## SiSe2 (silicon diselenide) in P2_1/c, Si_i
HSE06 results
(−1/−2) defect level above the top of the valence band: 2.83 eV
(−1/−2) defect level below the bottom of the conduction band: 0.26 eV

## Li2MgSi in P-43m, Cu_Mg, site 3c at 0 0.5 0.5
HSE06 results
acceptor ionization energy (0/−1): 0.00 eV
(0/−1) defect level below the bottom of the conduction band: 0.49 eV

## Sr5Ga6O14 in P2_1/c, Mg_Ga, site 4e at 0.27 0.09 0.75
r²SCAN with HSE06 band edges results
acceptor ionization energy (0/−1): 1.38 eV
(0/−1) defect level below the bottom of the conduction band: 3.39 eV

## ordered MoSe1.5S0.5 in P3m1, F_Se, site 1a at 0 0 0.62
HSE06 results
(+1/0) defect level above the top of the valence band: 0.68 eV
donor ionization energy (+1/0): 0.54 eV

## AgF6GaMg in P-31c, No. 163, Pr substitutional on Ag
HSE06 results
remark: further charges may be stable; 4f levels left out
(+2/+1) defect level above the top of the valence band: 3.91 eV
(+2/+1) defect level below the bottom of the conduction band: 0.65 eV

## baddeleyite-type hafnia, C_O-v_O associate
PBE0 results
remark: at or just beyond a band edge in HSE06
(−2/−3) defect level above the top of the valence band: 6.24 eV
(−2/−3) defect level below the bottom of the conduction band: 0.21 eV

## burpalite (Na2CaZrSi2O7F2), S_F, site 4e at 0.37 0.13 0.99
DD-RSH-CAM results
remark: further charges may be stable
(+3/+1) defect level above the top of the valence band: 3.25 eV
(+3/+1) defect level below the bottom of the conduction band: 6.23 eV
(+1/0) defect level above the top of the valence band: 4.05 eV
donor ionization energy (+1/0): 5.42 eV
acceptor ionization energy (0/−1): 4.75 eV
(0/−1) defect level below the bottom of the conduction band: 4.73 eV

## AlICl6 in P2_1, O_Cl, site 2a at 0.19 0.81 0.95
DD-RSH-CAM results
(+1/0) defect level above the top of the valence band: 1.72 eV
donor ionization energy (+1/0): 3.30 eV
acceptor ionization energy (0/−1): 2.63 eV
(0/−1) defect level below the bottom of the conduction band: 2.38 eV

## CdZnTe2 in P-4m2, interstitial Te
r²SCAN+rVV10 with HSE06 band edges results
(+1/0) defect level above the top of the valence band: 0.24 eV
donor ionization energy (+1/0): 1.58 eV

## C12H18Br4 in Cc, Br vacancy, site 4a at 0.36 0.02 0.31
r²SCAN+rVV10 with HSE06 band edges results
(+1/0) defect level above the top of the valence band: 0.89 eV
donor ionization energy (+1/0): 4.46 eV
acceptor ionization energy (0/−1): 2.51 eV
(0/−1) defect level below the bottom of the conduction band: 2.85 eV

## SrSeO4 in P21/c, Li on Sr's site
DD-RSH-CAM results
remark: further charges may be stable
(+1/−1) defect level above the top of the valence band: 2.58 eV
(+1/−1) defect level below the bottom of the conduction band: 6.07 eV

## Cd2ZnTe2Se in Cmc2_1, Li_Zn
DD-RSH-CAM results
acceptor ionization energy (0/−1): 0.06 eV
(0/−1) defect level below the bottom of the conduction band: 2.14 eV

## ordered GeSe0.75S0.25 in P-1, Ta_Ge, site 2i at 0.24 0.62 0.62
DD-RSH-CAM results
(−1/−2) defect level above the top of the valence band: 1.38 eV
(−1/−2) defect level below the bottom of the conduction band: 0.07 eV

## Sr9Cu2Zn4O14 in C2/m, Cu vacancy
DD-RSH-CAM results
(+1/0) defect level above the top of the valence band: 1.52 eV
donor ionization energy (+1/0): 3.27 eV
acceptor ionization energy (0/−1): 2.06 eV
(0/−1) defect level below the bottom of the conduction band: 2.73 eV

## SrAg2SiS4 in I222, F_S
HSE06 results
(+1/−1) defect level above the top of the valence band: 1.19 eV
(+1/−1) defect level below the bottom of the conduction band: 0.51 eV

## Ca5Ga2As6 in Pbam, S on As's site, site 4h at 0.16 0.1 0.5
HSE06 results
remark: further charges may be stable
(+1/−1) defect level above the top of the valence band: 0.60 eV
(+1/−1) defect level below the bottom of the conduction band: 0.10 eV